Calculated properties

C24H34N2O12 in P-1, No. 2
functional: r²SCAN+rVV10
mean Bader charge (C): 0.33 e
mean Bader charge (H): 0.28 e
mean Bader charge (O): -1.25 e
mean Bader charge (N): -1.16 e

BaTiPt in P4/nmm, No. 129
functional: r²SCAN
mean Bader charge (Ba): 1.05 e
mean Bader charge (Ti): 1.33 e
mean Bader charge (Pt): -2.38 e

AgPbCl3 in Cm, No. 8
functional: r²SCAN+rVV10
mean Bader charge (Ag): 0.62 e
mean Bader charge (Pb): 1.32 e
mean Bader charge (Cl): -0.65 e

Rb8Au5Br in I-4
functional: r²SCAN
mean Bader charge (Rb): 0.74 e
mean Bader charge (Au): -1.01 e
mean Bader charge (Br): -0.87 e

Li3PrPm2Te6 in C2/m, No. 12
functional: r²SCAN+rVV10
mean Bader charge (Li): 0.91 e
mean Bader charge (Pr): 1.76 e
mean Bader charge (Pm): 1.75 e
mean Bader charge (Te): -1.33 e

La6P3OS2 in C2/m, No. 12
functional: r²SCAN+rVV10
mean Bader charge (La): 1.64 e
mean Bader charge (P): -1.80 e
mean Bader charge (O): -1.48 e
mean Bader charge (S): -1.48 e

CaSc2Pd9 in R-3m, No. 166
functional: r²SCAN
mean Bader charge (Ca): 1.45 e
mean Bader charge (Sc): 1.68 e
mean Bader charge (Pd): -0.53 e

Hf4N in Pm-3m, No. 221
functional: r²SCAN
mean Bader charge (Hf): 0.52 e
mean Bader charge (N): -2.07 e

RhPdPtSn in F-43m, No. 216
functional: r²SCAN
mean Bader charge (Rh): -0.26 e
mean Bader charge (Pd): -0.10 e
mean Bader charge (Pt): -0.61 e
mean Bader charge (Sn): 0.98 e

K4Sc3US8 in R-3m, No. 166
functional: r²SCAN
mean Bader charge (K): 0.80 e
mean Bader charge (Sc): 1.87 e
mean Bader charge (U): 1.99 e
mean Bader charge (S): -1.35 e

Sr2CeCu2Se5 in C2/m, No. 12
functional: r²SCAN
mean Bader charge (Sr): 1.54 e
mean Bader charge (Ce): 1.80 e
mean Bader charge (Cu): 0.36 e
mean Bader charge (Se): -1.12 e

dicobalt diphosphate in P2_1/c, No. 14
functional: r²SCAN+U
mean Bader charge (Co): 1.50 e
mean Bader charge (P): 3.91 e
mean Bader charge (O): -1.54 e

Ti3AuC in Pm-3m, No. 221
functional: r²SCAN
mean Bader charge (Ti): 1.53 e
mean Bader charge (Au): -2.34 e
mean Bader charge (C): -2.24 e

Ir3Au2In8 in Cmmm, No. 65
functional: r²SCAN
mean Bader charge (Ir): -1.13 e
mean Bader charge (Au): -1.05 e
mean Bader charge (In): 0.68 e

LaMn2PN in Cmcm, No. 63
functional: r²SCAN
mean Bader charge (La): 1.70 e
mean Bader charge (Mn): 0.76 e
mean Bader charge (P): -1.54 e
mean Bader charge (N): -1.69 e

Ta2Mo3 in P4/mmm, No. 123
functional: r²SCAN
mean Bader charge (Ta): 0.57 e
mean Bader charge (Mo): -0.38 e

Y6AgS5 in C2/m
functional: r²SCAN
mean Bader charge (Ag): -1.93 e
mean Bader charge (Y): 1.73 e
mean Bader charge (S): -1.69 e

SrCa2GaO in P4/mmm, No. 123
functional: r²SCAN
mean Bader charge (Sr): 1.29 e
mean Bader charge (Ca): 1.33 e
mean Bader charge (Ga): -2.38 e
mean Bader charge (O): -1.57 e

Fr2MnF5 in P4/mmm
functional: r²SCAN+U
mean Bader charge (Fr): 0.95 e
mean Bader charge (Mn): 2.02 e
mean Bader charge (F): -0.78 e

L10 PdPt
functional: r²SCAN
mean Bader charge (Pd): 0.14 e
mean Bader charge (Pt): -0.14 e

cubic caesium lead fluoride
functional: r²SCAN
mean Bader charge (Cs): 0.92 e
mean Bader charge (Pb): 1.58 e
mean Bader charge (F): -0.83 e

InSnS3 in P-31m, No. 162
functional: r²SCAN+rVV10
mean Bader charge (In): 1.38 e
mean Bader charge (Sn): 1.14 e
mean Bader charge (S): -0.84 e

Sr3Pd3Al2 in Pnma, No. 62
functional: r²SCAN
mean Bader charge (Sr): 1.32 e
mean Bader charge (Pd): -2.01 e
mean Bader charge (Al): 1.04 e

MoCrAl2B2 in Amm2, No. 38
functional: r²SCAN
mean Bader charge (Mo): -0.27 e
mean Bader charge (Cr): 0.22 e
mean Bader charge (Al): 1.05 e
mean Bader charge (B): -1.03 e

CaIrGaSn in Cmc2_1, No. 36
functional: r²SCAN
mean Bader charge (Ca): 1.39 e
mean Bader charge (Ir): -1.61 e
mean Bader charge (Ga): 0.16 e
mean Bader charge (Sn): 0.06 e

Mn3VO8 in Cmc2_1, No. 36
functional: r²SCAN+U
mean Bader charge (Mn): 2.00 e
mean Bader charge (V): 2.25 e
mean Bader charge (O): -1.03 e

SnI3Cl in P2_1, No. 4
functional: r²SCAN+rVV10
mean Bader charge (Sn): 1.47 e
mean Bader charge (I): -0.30 e
mean Bader charge (Cl): -0.56 e

Tl3NbSe2S2 in Fmm2, No. 42
functional: r²SCAN+rVV10
mean Bader charge (Tl): 0.59 e
mean Bader charge (Nb): 1.79 e
mean Bader charge (Se): -0.87 e
mean Bader charge (S): -0.91 e

Cu6In in R-3, No. 148
functional: r²SCAN
mean Bader charge (Cu): -0.05 e
mean Bader charge (In): 0.29 e

lithium rhenate(VII) in P-1, No. 2
functional: r²SCAN
mean Bader charge (Li): 0.92 e
mean Bader charge (Re): 2.96 e
mean Bader charge (O): -0.97 e

Ag2PdF6 in P-31m, No. 162
functional: r²SCAN
mean Bader charge (Ag): 0.93 e
mean Bader charge (Pd): 1.79 e
mean Bader charge (F): -0.61 e

Ta2Nb5Ru in Pbam, No. 55
functional: r²SCAN
mean Bader charge (Ta): 0.19 e
mean Bader charge (Nb): 0.20 e
mean Bader charge (Ru): -1.35 e